- GaN(0001), with NH2 on three in four of the top Ga atoms and NH3 on the rest, surface N atom (bonded to 3 H and Ga; donating 2 H bonds to N, donating an H bond to O; 0.1 Å below the adsorbate-free surface's top heavy atom) beside reacted hexafluoroacetylacetone (enol) (split into C5HF6O2 (with no bond to the surface) and H (on N)), coverage 0.95 per nm²: r2SCAN ΔSCF on r2SCAN+rVV10 geometries (remark: its lab check passed, but had no case like this; the slab has an unscreened polarization field; other products may be lower) final-state (screening) part of the N 1s shift (relative to the substrate's own line) 1.48 eV